Calculated properties

Crystal, Space group, System, Theory, Remark, Result
intermetallic Sc2Pd3Sn2, "R3m, no. 160", "neutral palladium-site vacancy (V_{Pd}) (14-fold site), supercell size: 28 atoms, reference: pure elements", PET-OMat-S (machine-learned potential), -, defect formation energy 1.06 eV
Pb2Cd2SnS5 (lead cadmium tin sulfide), "R-3m, no. 166", -, HSE06, "doubtful: the cells may differ in a second way, such as a distortion that only some of them made, so their differences needn't come from the stated change", calculated widest gap near the Fermi level 0.893 eV
ordered Hg0.25Zn0.75S, "P3m1, no. 156", "(11-20) surface, 5.8 Å slab", HSE06, -, calculated band gap 3.09 eV
SrV3O8, C2/m, "(100) surface, 8.6 Å film", r2SCAN, -, ionization energy 5.73 eV
Sc2Ni3Zn, P63/mmc, "(10-10) surface, 8.6 Å film", r²SCAN+rVV10, -, density of states within about 0.2 eV of the Fermi level 0.774 states/eV per atom
MgTl2Cl4, C2/m, "(001) surface, 15.1 Å film", MS0, -, ionization energy 6.37 eV
ordered Ti5Si0.5Ge0.5, "C2/m, no. 12", -, r²SCAN+D3(BJ)-ATM+SOC, -, volume 16.1 Å³/atom
Ca2AlTaO6 (calcium aluminum tantalum oxide), "P21/c, no. 14", -, HSE06, -, calculated smallest direct gap 5.996 eV
MgLa2Si2 (magnesium lanthanum silicide), "P4/mbm, no. 127", "neutral lanthanum-site vacancy (V_{La}), supercell size: 30 atoms, reference: pure elements", OFR2, doubtful: it includes the strain energy of another functional's geometry, defect formation energy 4.15 eV
W2Fe3Si (tungsten iron silicide), "P63/mmc, no. 194", -, PBEsol, -, density of states within about 0.4 eV of the Fermi level 1.091 states/eV per atom; spin polarisation near the Fermi level -29.66 %; shear modulus (Hill average) 137.1 GPa; Young's modulus (Hill average) 353.9 GPa; elastic constant C11 509.8 GPa; elastic constant C12 215.9 GPa
SmPdP (samarium palladium phosphide), "P63/mmc, no. 194", -, MACE-MPA-0 (machine-learned potential), -, volume 19.8 Å³/atom
delafossite CuInO2, R-3m, "Pd substituting for In, 1 in 7", PET-OMat-S (machine-learned potential), -, substitution energy 3.27 eV